Computed values

unsupported 5-cation-layer (111) slab cleaved from ferroelectric o-ZrO$_{2}$ (Pca21), polar axis c, with 2 H2O taken up on each face per 46 Å² cell | r²SCAN+rVV10 (remark: not checked against measurements; it may have no barrier to the lower form; only metastable) | interlayer relaxation between cation layers 4 and 5 relative to the bulk (numbered from the positive polar surface) 0.5 %